Task: estimate the TM result for Rb2TlCl5 [I4mm] (on the lattice of Cs2TlCl5).
Answer: photon energy at which the absorption coefficient reaches 10 μm⁻¹ 3.019 eV, reflectance (589 nm) 9.696 %, refractive index at 589 nm 1.904, Im(ñ) at 589 nm 0.000, refractive index at 193 nm 1.959 and Im(ñ) at 193 nm 0.193

Task: estimate the r²SCAN result for CaGeTe₂ [Fd-3m].
Answer: photon energy at which the absorption coefficient reaches 10 μm⁻¹ 2.098 eV, reflectance (589 nm) 45.27 %, refractive index at 589 nm 5.064, refractive index at 193 nm 0.634 and Im(ñ) at 193 nm 1.654

Task: estimate the SCAN result for cubic Ag₃PO₄.
Answer: photon energy at which the absorption coefficient reaches 10 μm⁻¹ 4.111 eV, reflectance (589 nm) 13.01 %, refractive index at 589 nm 2.126, Im(ñ) at 589 nm 0.065, refractive index at 193 nm 2.008 and Im(ñ) at 193 nm 0.972
In the lab, it shows a refractive index of 1.975 (cubic H2_1, at 589 nm).

Q: What does PBEsol give for CsCaSbCl6 [P312] (-0.5% biaxial strain in the (0001) plane)?
A: The photon energy at which the absorption coefficient reaches 10 μm⁻¹ is 3.568 eV, the reflectance (589 nm) is 11.10 %, the refractive index at 589 nm is 1.999, the Im(ñ) at 589 nm is 0.000, the refractive index at 193 nm is 0.881 and the Im(ñ) at 193 nm is 0.289.